At the r2SCAN+rVV10//rev-vdW-DF2 level, the adsorbate reaction HCl* + O* ⟶ OH* + Cl* on the (321) surface of molybdenum (remark: the same calculation in rev-vdW-DF2 missed its lab check; a lower minimum lies just before the saddle; no saddle was found on the path; the top lies below the separated reactants or products) shows an activation energy along the proposed path, from separately adsorbed reactants of -0.07 eV.